First-principles data

compound	space group	functional	mass density [g cm⁻³]	formation energy with respect to competing phases [meV atom⁻¹]	atomisation energy per atom [eV atom⁻¹]
NaCaP	P-62m	r²SCAN+rVV10	2.32	15	3.27